First-principles data

According to DFT (r2SCAN), La2Al4O9 [Pbam, orthorhombic] has a shear elastic modulus of 75.1 GPa, a Young's modulus E of 190 GPa, a lateral contraction ratio ν of 0.27, a mass density of 4.84 g/cm3, a bulk modulus −V(∂P/∂V) of 136 GPa and a universal anisotropy index A^U of 0.31.